[LAK on r2SCAN geometries] a-InGaZnO₄ obtained at a quenching rate of 270 K ps⁻¹, Ga atom (bonded to 5 O; 3.75 Å from the defect) at an O vacancy with one H 2.3 Å away (charge -1; as H on metal; the missing O was bonded to 2 In and 2 Zn; the metals nearest to the vacant site are Zn at 1.6 Å, In at 1.8 Å, Zn at 1.9 Å, In at 2.3 Å and Ga at 3.4 Å) (remark: such values missed their lab check; a learned potential made the glass; it may ionize in a larger cell; metals trap two of the electrons, and in HSE06 such forms are almost never as stable as charge +1): quadrupole coupling C_Q of ⁷¹Ga = -15.3 MHz
[LAK on r2SCAN geometries] amorphous In-Ga-Zn oxide (In:Ga:Zn = 1:2:1), Ga atom (bonded to 5 O; 3.27 Å from the defect) at an O vacancy holding one H (charge -1; as H on metal; the missing O was bonded to 2 In, 1 Ga and 1 Zn; nearest metals Zn at 1.9 Å, In at 2.3 Å, In at 2.3 Å, Ga at 2.5 Å and In at 3.4 Å) (remark: such values missed their lab check; a learned potential made the glass; it may ionize in a larger cell; metals trap two of the electrons, and in HSE06 such forms are almost never as stable as charge +1): quadrupole coupling C_Q of ⁷¹Ga = 15.3 MHz